{"compound": "Zr_ad on Al/Zr-terminated L1_2-Al3Zr(111)", "system": "ideal cut", "method": "r²SCAN", "remark": "not checked against measurements; its lowest form is Zr on Al's site plus Al adatom; uses lower magnetic states in which it wasn't relaxed", "harmonic TST rate prefactor ν0 [THz]": 13, "magnitude of the imaginary frequency at the saddle point [THz]": 0.5}